Calculated properties

DFT (r2SCAN) run on MnNb15 [#65] finished: V/N = 17.5 A^3/atom